Calculated properties

Crystal	Space group	Case	Functional	Surface selenium vacancy formation energy [eV]
trigonal Hf2 Se6 Th1	P-31m, no. 162	element: Se	r2SCAN+D4	4.22